Simulation summary

hexagonal LiCaSn (P-6m2, no. 187), r2SCAN-relaxed structure by PBEsol + Boltzmann transport with a constant mean free path (remark: the same calculation in r2SCAN missed its lab check) => apparent carrier density 1/(e·abs(⟨R_H⟩)) at 295 K 0.414 ×10²² cm⁻³, Hall mobility at 295 K divided by the mean free path in nm 4.28 cm²/Vs
OH-terminated α-cristobalite SiO2(101) bearing 4.9 single Si–OH groups per square nanometer, N atom (in C4H13N2Si; bonded to 2 C and Si) of the adsorbed product of the step O-H* + SiH(NMe2)3 → O-SiH(NMe2)2* + HNMe2, surface concentration Γ = 0.61 nm⁻² by HSE06 ΔSCF on r²SCAN+rVV10 geometries (remark: its lab check passed, but had no case like this; the product may have lower forms) => N 1s XPS binding energy referred to the vacuum level of the surface before adsorption and calibrated to a single measured peak 404.29 eV
CH2CHCH2O* + O* → CH2CHCHO* + OH* on Rh(111) by rev-vdW-DF2 (remark: not checked against measurements) => reaction energy for separately adsorbed reactants and products -0.40 eV
gas-phase dissociative electron attachment e⁻ + AlH(NHtBu) → AlH⁻ + NHtBu by ωB97M-V//ωB97X-D3(BJ) (remark: not checked against measurements) => thermochemical threshold E_th(0 K) 2.59 eV
Al3Hf (I4/mmm), randomly placed Hf atoms on Al sites, D022 structure, 6.2 per 100 lattice sites, or 8% of the Al sites by r²SCAN on PBEsol geometries => approximate Hf share of the projected DOS at the Fermi level 85 %, approximate Al share of the projected DOS at the Fermi level 15 %
InGaZnO4 in a low-density amorphous state at 4.75 g/cm³, 96 O atoms, pristine structure from quench run 4 by r2SCAN (remark: not checked against measurements; a learned potential made the glass) => one-sigma scatter of initial-state 1s BE shifts among O atoms 0.40 eV, lowest O 1s binding energy relative to the mean over O atoms (initial state) -0.96 eV, maximum initial-state O 1s CLS (site BE minus the atoms' mean BE) 0.94 eV
splitting of the silicon model compound Si(SiH3)F2-SiH3 at the Si-Si bond by the F⁻ anion in water, plus 3 explicit H2O, etchant conc. 1 M, proceeding associatively by r²SCAN-D4/SMD//B3LYP-D4 (remark: this method missed its lab check) => ΔG of the reactant complex vs. separated reactants (25 °C) 28.5 kJ/mol, relative free energy ΔG of the adduct IM1 at 25 °C (separated reactants taken as zero) -7.6 kJ/mol, free energy of intermediate 2, with the bond cleaved and a new group on the centre, relative to the isolated reactants at 25 °C 46.1 kJ/mol, ΔG‡ of TS3 for Si–O formation with H transfer at 25 °C, measured from the separated reactants 46.5 kJ/mol, Gibbs free energy change from the separated reactants to the product complex at 25 °C -121.5 kJ/mol
reaction of the F⁻ anion with the silicon nitride model compound Si(OH)3-NH2 to break the Si–N bond under aqueous conditions, plus 3 explicit H2O, etchant conc. 1 M, proceeding associatively by DLPNO-CCSD(T)/CBS//B3LYP-D4 plus ωB97M-V/SMD solvation (remark: this method missed its lab check; the change with temperature is unreliable; ωB97M-V's Si-N barriers are far below those from measured etch rates) => log10(k_Eyring/s⁻¹) per bond at 80 °C with 1 mol/L etchant 4.0
amorphous Al2O3 with 7.2 OH per nm², surface O atom (bonded to H and 2 Al; donating an H bond to O; 2.5 Å below the adsorbate-free surface's top heavy atom) beside intact adsorbed BH3, coverage 0.90 per nm² by r²SCAN on r²SCAN+rVV10 geometries (remark: one small patch, and a learned potential made the glass; the surface is metastable, as it has a lower form; a bond of the surface opens) => O Bader charge (ground state) -1.57 e, final-state Bader charge of O, including the core-hole charge -0.92 e
gaseous ZrFCl, name: chlorofluorozirconium by ωB97X-D3(BJ) => harmonic wavenumber of normal mode 1 of 3 in order of increasing frequency 86 cm-1, harmonic wavenumber of normal mode 2 of 3 in order of increasing frequency 389 cm-1, harmonic wavenumber of normal mode 3 of 3 in order of increasing frequency 638 cm-1
interstitial O in amorphous In-Ga-Zn-O with an In:Ga:Zn atomic ratio of 1:2:1, at a site where it rests at charge 0 as a peroxide ion, with O bonded to Ga at 1.91 Å, Zn at 1.94 Å, and O bonded to Ga at 1.87 Å, Fermi level at the conduction band minimum, against ½O2 by r2SCAN (remark: a learned potential made the glass; not checked against measurements, and a related check on crystals missed; one site in one model) => defect formation energy, q = 0 0.84 eV, defect formation energy, q = -2 -1.10 eV
Y3Pt2Ga9 (Immm), r2SCAN structure, axes a < b < c by LAK + Boltzmann transport with a constant mean free path (remark: the same calculation in r2SCAN missed its lab check; so anisotropic that a polycrystal's value can lie far from the mean) => apparent carrier density 1/(e·abs(⟨R_H⟩)) at 295 K 3.17 ×10²² cm⁻³, Hall mobility at 295 K divided by the mean free path in nm 0.958 cm²/Vs
RuO4/NiSi(010), clean surface, Pnma setting (b shortest), not dissociated, surface concentration 0.89E14 cm-2 by vdW-DF2 (remark: not checked against measurements; may include a relaxation of the slab itself; partly dissociated, with a bond stretched by over 18%; the thin slab distorts; the surface is metastable, as it has a lower form; at best metastable, as a reacted form is lower in r2SCAN+rVV10) => adsorption energy (negative if bound) -5.91 eV
uncovered Mo(110) surface, removal of one surface atom as Mo(g), surface unit cell of 0.84 nm² by RPBE//r²SCAN+rVV10 (remark: not checked against measurements; an upper bound) => energy of removal at the most favourable site found, using surface ligands where any are needed 7.07 eV
Si-terminated NiSi2(111) surface with one Si atom at 1.4 Å depth replaced by Ge by RPBE on rescaled rev-vdW-DF2 geometries (remark: the same calculation in rev-vdW-DF2 missed its lab check on pure metals) => substitutional formation energy E_form (Ge supplied by solid germanium, Si removed to solid silicon) 0.58 eV, energy change on moving the impurity to this site from an equivalent site 4.6 Å below the surface 0.13 eV
N segregated at the Σ3 (111)[1-10] symmetric tilt grain boundary in fcc Ir, one solute per 0.77 nm² of boundary area by PBEsol (remark: only its sign in r2SCAN was checked against measurements) => free-surface minus interface segregation energy per solute atom (Rice-Wang, negative = embrittling), with the solute at its as-cleaved surface site -3.02 eV